Simulation summary

Calculations on In2GaAlP4 (R3m) (-0.8% biaxial strain in the (0001) plane) with GFN1-xTB (tight binding) yield a volume of 23.7 Å³ per atom.